Calculated properties

Cl diffusion along the coincidence interface of Cu(111) with Ta-terminated trigonal Ta2N(0001), 13:9 lattice match, 13.9° rotation, strains of -1.2% and -1.2% in Ta2N
functional: DFT (r2SCAN)
remark: this method missed its lab check; an idealized interface
Cl–V pair migration energy along [-101] (Cu sites): 1.81 eV
Cl–V pair migration energy along [1-21] (Cu sites): 1.81 eV